DFT results

- In₂TaTi₃ [Cmmm]: r²SCAN+rVV10 area-averaged γ of the equilibrium crystal shape (ECS) 1.875 J/m^2, ECS flatness 1.24, elongation of the equilibrium morphology 1.01, Wulff shape sphericity Ψ 0.93, energy of formation for a particle 5 nanometres in size 0.081 eV atom⁻¹
- Ga2SbP [P-4m2]: HSE calculated electronic band gap 0.8 eV
- GaFeO₄ (111̄) surface [P2₁/c]: r²SCAN surface energy σ 0.7 J/m^2
- scheelite-type scandium vanadate: r²SCAN low-frequency dielectric constant 22
- MgTi4N5 [I4/m]: r²SCANh volume per atom 9 Å³/atom
- delafossite silver aluminate [R3̄m]: r²SCAN+rVV10 density 6.35 g/cc, signed distance to the hull of all other phases (positive above) -59 meV/atom, E_coh per atom 5.38 eV atom⁻¹
- Zr₃SiO₈ [I4̄2m]: r²SCAN bulk elastic modulus 228 GPa
- GaCo₄Fe₂Si (112̄0) surface [R3̄m]: r²SCAN work function 4.7 eV
- Bi₂Pb₂Pr₅ [Cmce]: r²SCAN average energy of a set of vacancies 1.54 eV
- In₆Ni₅Nd₇Ge₃ [P6̄]: r²SCAN (remark: 4f moments left out) net spin moment 0.0 μB per atom
- HfPdTe₂ (010) surface [Pmna]: r²SCAN+rVV10 surface energy σ 0.2 J/m^2
- N₈H₃₂TiTe₃Br₂₄ [Pm3̄m]: HSE06+D3 calculated E_gap with SO coupling 2.18 eV, density 3.57 g/cc, signed distance to the hull of all other phases (positive above) -3 meV/atom